Computed values

* In5AlP5As in P3m1: HSE (remark: doubtful: it includes the strain energy of another functional's geometry) formation enthalpy -0.38 eV atom⁻¹